DFT results

Compound	Space group	Theory	Result
ordered In$_{0.25}$Ga$_{0.25}$Al$_{0.5}$N	Pmn2$_{1}$	r2SCAN+rVV10	density 5.22 g/cm³; energy above competing phases 23 meV/atom; cohesive energy 5.08 eV/atom
Ni2BeZn	P4/mmm	r2SCAN meta-GGA	density 7.87 g/cm³; energy above competing phases 12 meV/atom; cohesive energy 3.99 eV/atom; states at Fermi level 0.26 per eV per atom
Ni$_{3}$CoFe$_{2}$Mn$_{3}$	P4mm	r2SCAN meta-GGA	density 7.79 g/cm³; energy above competing phases 37 meV/atom; cohesive energy 4.40 eV/atom; states at Fermi level 0.52 per eV per atom
Ti$_{3}$Ge	Pm$\bar{3}$m	r2SCAN meta-GGA	density 5.62 g/cm³; energy above competing phases 89 meV/atom; cohesive energy 4.90 eV/atom; states at Fermi level 0.84 per eV per atom